Calculated properties

compound; symmetry; system; method; result
rhombohedral AgCu; R-3m, rhombohedral; -; BEEF-vdW; D(E) averaged from about 0.4 eV below to about 0.4 eV above E_F 0.293 states/eV per atom
trigonal barium silicide; P-3m1, trigonal; tantalum substitutional on barium (TaBa), on 1 of 9 sublattice sites; r2SCAN+SOC; D(E) averaged from about 0.4 eV below to about 0.4 eV above E_F 0.398 states/eV per atom
cubic Ba2ZrCrO6; Fm-3m, cubic; molybdenum substitutional on chromium (MoCr), on 1 of 4 sublattice sites; HLE17; "D(E) averaged from about 0.4 eV below to about 0.4 eV above E_F 0.229 states/eV per atom; spin polarization around the Fermi energy 89.15 %; total spin moment per cell 8 μB; maximum local spin moment 2.783 μB"
Pd2ZnIn; P4/mmm; -; DFT-r2SCAN; D(E) averaged from about 0.4 eV below to about 0.4 eV above E_F 0.366 states/eV per atom